Computed values

NaMgRhH6 (F-43m, cubic); DFT-r2SCAN; volume: 8.7 Å³ per atom
NaLi2BrCl2 (Cmc21); DFT-r2SCAN; volume: 24.1 Å³ per atom